Simulation summary

heavily cerium-doped In2O3 (Ia-3) with 6.25% indium-site substitution (1.9×10²¹ cm⁻³), neutral dopants periodically arranged on sites of symmetry 2 with 6-fold oxygen coordination, undoped lattice constants from r2SCAN, SOC omitted by TASK on r2SCAN geometries (remark: not checked against measurements; another form is close in energy, and other methods may prefer it; dopant states pin the Fermi level, so the carrier count is an estimate) -> magnetic moment per dopant 0.70 μB, magnetic moment on Ce 0.68 μB, magnetic moment on Ce's neighbors -0.05 μB
AbbA BaC-stacked PtSSe/GaS heterobilayer with PtSSe on top, ordered Se-Pt-S from the bottom, sites labeled bottom to top, uppercase for anions and lowercase for cations, strained to the same lattice parameter by DFT-LDA (remark: not checked against measurements) -> interlayer spacing between the facing atomic planes 3.054 Å, electrostatic potential step (vacuum above minus below) -755.8 mV, interlayer shear mode of rigid layers 15.2 cm-1, interlayer breathing mode of rigid layers 29.0 cm-1
TiN(111), with a full layer of O in the places of the next N, band of the symmetric Ti-O stretch of O bonded to three Ti (the higher in wavenumber of 2 such; one mode per cell), 0.9 nm² per periodic cell by r2SCAN+rVV10 (remark: an idealized termination) -> mean length of the stretching bonds 1.957 Å, Cartesian force constant between the bond's two atoms (along the bond) 3.6 eV/Å²
reaction Mo(PhEt)2* + O* → Mo(cyclo[C(CHCH3)CHCHCHCHCH])(PhEt)* + OH* on Mo(321) precovered with 7.8 O per nm², 1.67 nm² cell, PhEt: ethylbenzene by RPBE//rev-vdW-DF2 (remark: the barrier may be far too high, as the path may not begin at the reactant's lowest pose; the clean surface was searched harder than the layer; only an estimate, as no saddle converged; it binds differently on the clean surface; the clean surface's cell may differ in width) -> energy of the transition state less that on the clean surface, both relative to the gas 4.30 eV
bixbyite In2O3 (Ia-3), Cu on In's site, S6-symmetric In site, charge +2 by PBEsol (partly with r2SCAN force constants) + T-matrix (remark: not checked against measurements; the defect's scattering is probably a little low; a charged defect's resonance can depend on the cell's size; sensitive to a small gap between the defect's levels) -> lowest resonant phonon-scattering frequency (sharp or broad, from the scattering phase shifts) 4.5 THz
wurtzite Al0.67Sc0.33N(0001) film sandwiched between two Pt(111) electrodes under short-circuit boundary conditions, 8 cation planes thick, ordered alloy with zigzag chains of the rarer cation, fcc Pt strained to fit the film, single domain, with 1/3 F added for each outermost cation at its top interface, polarized away from the top interface by RPBE on r2SCAN+rVV10 geometries (remark: not checked against measurements; an interface reacted) -> out-of-plane electric field in the film (negative if it opposes the polarization) 0.6 MV/cm
the reaction Rh(EtCp)(CO)2* + H* → Rh(CO)2* + EtCpH* on Rh(111) precovered with 10.2 H per nm², 1.57 nm² cell, EtCpH: 1-ethylcyclopentadiene by r2SCAN+rVV10//rev-vdW-DF2 (remark: the same calculation in rev-vdW-DF2 missed its lab check on clean surfaces' barriers; the barrier may be too high, as the path starts above the reactants' lowest state; the slab's lower magnetic state isn't used) -> activation barrier from the separately adsorbed reactants 1.95 eV
F- and NH-containing amorphous Si3N4 after atomic rearrangement, one impact of a neutral 25 eV Ne atom, θ = 0°, impact point 0.1 Å from the uppermost Si atom, impact parameter 0.69 Å to an F at +0.6 Å and 0.10 Å to an Si at −0.8 Å relative to the top, T_s = 0 K by r2SCAN+rVV10 on r2SCAN geometries (remark: not checked against measurements; one trajectory, not a mean; a learned potential made the glass) -> lasting energy change (of the relaxed slab and whatever left it, at rest, over the untouched slab and the free projectile) 4.13 eV
lone Mn adatom on stepped Os(0001) at the B step (triangular microfacet) by r2SCAN+rVV10 (remark: this method missed its lab check on barriers) -> hopping barrier on the upper terrace 0.206 eV, hopping barrier along the step's foot 0.264 eV, barrier for descending the step by a hop, from its upper edge 0.562 eV, Ehrlich-Schwoebel barrier by a hop (descent saddle less terrace saddle) 0.483 eV
a CuInP2S6-type monolayer of CuYP2S6, in a form with the mobile ion in the middle plane, moved towards the other metal, on the polar form's lattice by DFT-LDA (remark: not checked against measurements) -> energy relative to the polar form 109.69 meV per 10-atom cell
an extra Pd atom in amorphous NbN, relaxed from the largest voids, mean over sites by DFT (r2SCAN) (remark: a learned potential made the glass) -> Bader charge of Pd (at rest) -0.38 e, Bader volume of Pd (at rest) 18.3 Å³, magnetic moment of Pd (at rest) 0 μB, distance from Pd to its nearest atom (at rest) 2.17 Å
gas-phase reaction TaCl4(Me-amd) → TaCl3(Me-amd) + Cl, Me-amd: N,N'-dimethylacetamidinato by a collision-limit estimate on CCSD(T)//PBE0-D3(BJ) (remark: not checked against measurements) -> log10 of an upper bound on the high-pressure rate constant in s⁻¹ (200 °C) -23.4, log10 of an upper bound on the high-pressure rate constant in s⁻¹ (300 °C) -16.3, log10 of an upper bound on the high-pressure rate constant in s⁻¹ (400 °C) -11.3
amorphous phase of In-Ga-Zn-O with 2:1:3 cation stoichiometry, O atom (bonded to 1 In and 3 Zn; 3.13 Å from the defect) at an O vacancy holding one H (charge -1; as H on metal; the missing O was bonded to 2 In and 2 Zn; nearest metals Zn at 1.8 Å, Zn at 1.9 Å, In at 2.4 Å, In at 3.1 Å and Zn at 3.5 Å) by HSE06 on r2SCAN geometries (remark: such values missed their lab check; a learned potential made the glass; the structure isn't a minimum in HSE06; it may ionize in a larger cell; metals trap two of the electrons, and in HSE06 such forms are almost never as stable as charge +1) -> quadrupole coupling C_Q of ¹⁷O -2.02 MHz
amorphous phase of In-Ga-Zn-O with 5:1:3 cation stoichiometry, O atom (bonded to 1 In, 1 Ga and 1 Zn; 1.79 Å from the defect) at interstitial H (charge +1; as a hydroxyl; nearest metals Ga at 2.5 Å, In at 2.6 Å, In at 2.6 Å, In at 2.9 Å and In at 3.1 Å) by HSE06 on r2SCAN geometries (remark: such values missed their lab check; a learned potential made the glass) -> quadrupole coupling C_Q of ¹⁷O -4.28 MHz
pristine (110) facet of rutile-type TiO2, C atom (in C2H3O2; bonded to 2 O and C) of reacted acetic acid (split into C2H3O2 (on Ti) and H (on O)), surface coverage 0.87 nm⁻² by r2SCAN on r2SCAN+rVV10 geometries (remark: other products may be lower; less sure, as electrons probably drifted into a level that the hole pulls down) -> Bader charge of C (with the core hole, counting its charge) 0.47 e, adsorbate's gain of Bader electrons with the core hole (which overstates the charge transfer) 0.33
amorphous gallium-zinc oxide (1:2 Ga:Zn), Zn atom (bonded to 4 O at 1.90 to 2.09 Å), pristine, quenched model 3 by r2SCAN with semicore states (remark: such values missed their lab check; a learned potential made the glass) -> quadrupole coupling C_Q of ⁶⁷Zn 18.6 MHz
3C-SiC (F-43m), B on C's site next to B on Si's site, 3C polytype, charge -1, spin 1/2, about C3v symmetry, nucleus: C with 4 Si at 1.88 to 1.92 Å, 3.15 Å from the atom with the most spin, mean of 3 alike by r2SCAN on HSE06 geometries (remark: in a test radical the isotropic part was over 25% off the all-electron value) -> isotropic ¹³C hyperfine coupling a 14.0 MHz, axial ¹³C hyperfine coupling b (A∥ = a + 2b) 3.31 MHz
gas-phase dissociative ionization e⁻ + CoCp(PF3) → Co(PF3) + Cp⁺ + 2 e⁻ by r2SCAN-D4//ωB97X-D3(BJ) (remark: not checked against measurements) -> thermochemical threshold energy at 0 K 12.27 eV
(01-12) GaF3 with one additional GaF3 unit, reaction Ga(TMEDA)* + 3 F* → GaF3(TMEDA)(g) (TMEDA = tetramethylethylenediamine) at the added Ga atom (originally bonded to 6 F), 2.01 nm² slab cell by rev-vdW-DF2//r2SCAN+rVV10 (remark: not checked against measurements) -> desorption energy of the etch product 3.20 eV
otherwise clean InP(111)A-2×2, reaction CH3* + H* → CH4(g) (recombinative desorption) at two bonded surface atoms (In-CH3 and P-H), 1.80 nm² cell by r2SCAN+rVV10 (remark: this method missed its lab check on barriers; a higher saddle may lie on the way) -> activation barrier 1.70 eV, reverse barrier (from the adsorbed products) 2.14 eV
SiO2 (amorphous, OH coverage 4.1 nm⁻²), reaction O-H* + O-Ga(NMe2)2* → (O)2Ga(NMe2)* + HNMe2 (later ligand exchange; following O-H* + Ga(NMe2)3 → O-Ga(NMe2)2* + HNMe2; the grafted Ga is bonded to one O and one OH of the surface), A_cell = 1.45 nm² by HSE06-D3(BJ)//r2SCAN+rVV10 with a ωB97M-V cluster correction (remark: r2SCAN+rVV10 missed its lab check on barriers; one patch of a glass that a learned potential made; the path ends above the lowest product, and the step's own rise may be far lower; the starting surface has a lower form) -> overall barrier (largest rise from any state to a later one, desorption included) 2.38 eV
aqueous Si(OSiH3)(OH)2-OSiH3 + OH⁻ reaction (Si–O cleavage, SiO2 cluster model), 2 additional explicit water molecules, 1 M etchant, associative mechanism by ωB97M-V/C-PCM//B3LYP-D4 (remark: this method missed its lab check) -> Gibbs energy barrier at 25 °C (largest rise from the reactants or any minimum reached first) 50.1 kJ/mol, log10 of the Eyring rate per bond in s⁻¹ (25 °C, 1 mol/L of etchant) 4.0
titanium (P6_3/mmc) by PBEsol on rescaled r2SCAN geometries (remark: not checked against measurements) -> bulk ballistic conductance per area at 300 K (along [11-2-3]) 0.713 ×10¹⁵ S/m²
cobalt (P6_3/mmc), under [0001] uniaxial tensile stress by DFT (PBEsol) (remark: past the first instability in PBEsol) -> true tensile stress (at 27.5% tensile strain) 40.7 GPa, true tensile stress (at 30% tensile strain) 40.4 GPa, true tensile stress (at 32.5% tensile strain) 40.0 GPa, true tensile stress (at 35% tensile strain) 39.3 GPa